{"formula": "Ge(100)-(2×1), with one OH and one H on each dimer, and every OH on the same side of the row", "case": "surface O atom (bonded to H and Ge, and to Zr of the adsorbate; 0.1 Å above the adsorbate-free surface's top heavy atom) beside reacted ZrCl4 (split into Cl3HOZr (with OH from the slab, on O) and Cl (on Ge)), coverage 0.78 per nm²", "xc": "r2SCAN ΔSCF on r2SCAN+rVV10 geometries", "remark": "its lab check passed, but had no case like this; other products may be lower", "core-level O 1s binding energy (from the vacuum level of the adsorbate-free surface, calibrated to one measured line) [eV]": 536.99}
{"formula": "vertical heterostructure of one PtS2 monolayer on one polar α-In2Se3-type Ga2Te3 monolayer", "case": "2×2 PtS2 on the tetrahedral side of a √3×√3 polar layer strained to match, 30° twist, P toward PtS2", "xc": "rev-vdW-DF2", "remark": "not checked against measurements; rough, as the gap is nearly or fully closed", "electrostatic potential step (vacuum above minus below) [V]": 0.351}